{"compound": "TlCl", "space_group": "P6₃/mmc", "method": "DFT-r2SCAN", "ρ [g/cm3]": 6.05, "decomposition energy ΔEd (compound minus competing phases) [meV atom⁻¹]": 22, "cohesive energy Ec [eV per atom]": 2.85, "experimental value": "TlCl (Pm-3m): density = 7 g/cm³ (288 to 298 K), cohesive energy = 121.7 kcal/mol, or 2.639 eV per atom"}
{"compound": "SrMg₂(PO₄)₂", "space_group": "P-3", "method": "DFT-r2SCAN", "ρ [g/cm3]": 2.91, "decomposition energy ΔEd (compound minus competing phases) [meV atom⁻¹]": 24, "cohesive energy Ec [eV per atom]": 5.60}
{"compound": "La₄Mg₂RuSi₃", "space_group": "Immm", "system": "NSP calculation", "method": "DFT-r2SCAN", "ρ [g/cm3]": 5.20, "cohesive energy Ec [eV per atom]": 4.49, "density of states at the Fermi level [per eV per atom]": 0.46}
{"compound": "MgPtAl₂", "space_group": "Cmcm", "method": "DFT-r2SCAN", "ρ [g/cm3]": 6.61, "decomposition energy ΔEd (compound minus competing phases) [meV atom⁻¹]": -8, "cohesive energy Ec [eV per atom]": 4.41, "density of states at the Fermi level [per eV per atom]": 0.32}
{"compound": "TiVN₂", "space_group": "R-3m", "method": "DFT-r2SCAN", "ρ [g/cm3]": 5.68, "decomposition energy ΔEd (compound minus competing phases) [meV atom⁻¹]": 27, "cohesive energy Ec [eV per atom]": 6.35, "density of states at the Fermi level [per eV per atom]": 0.12}
{"compound": "LiV₂SiO₆", "space_group": "C2", "method": "r²SCAN+U", "ρ [g/cm3]": 3.79}
{"compound": "Mn₃Ni₅Be₈", "space_group": "I4/mmm", "method": "r²SCAN+rVV10", "ρ [g/cm3]": 6.00, "decomposition energy ΔEd (compound minus competing phases) [meV atom⁻¹]": 41, "cohesive energy Ec [eV per atom]": 4.44, "density of states at the Fermi level [per eV per atom]": 0.28}
{"compound": "YNi2Al3", "space_group": "P6/mmm", "method": "DFT-r2SCAN", "ρ [g/cm3]": 5.07, "cohesive energy Ec [eV per atom]": 4.70, "density of states at the Fermi level [per eV per atom]": 0.472}
{"compound": "CaMgPd", "space_group": "P-62m", "method": "DFT-PBE", "ρ [g/cm3]": 4.16, "decomposition energy ΔEd (compound minus competing phases) [meV atom⁻¹]": 8, "cohesive energy Ec [eV per atom]": 2.98, "density of states at the Fermi level [per eV per atom]": 0.39}
{"compound": "Lu₃O₄Br", "space_group": "P4/mmm", "method": "DFT-PBE", "ρ [g/cm3]": 8.27, "decomposition energy ΔEd (compound minus competing phases) [meV atom⁻¹]": 172, "cohesive energy Ec [eV per atom]": 6.38}
{"compound": "NaZn2InSe4", "space_group": "I-42m", "method": "DFT-r2SCAN", "ρ [g/cm3]": 4.63, "decomposition energy ΔEd (compound minus competing phases) [meV atom⁻¹]": 52, "cohesive energy Ec [eV per atom]": 2.94}
{"compound": "B-type AlP3O9", "space_group": "P21/c", "method": "r²SCAN+rVV10", "ρ [g/cm3]": 2.42, "decomposition energy ΔEd (compound minus competing phases) [meV atom⁻¹]": 12, "cohesive energy Ec [eV per atom]": 5.66, "experimental value": "AlP3O9 (cubic, I-43d): density = 2.71 g/cm³"}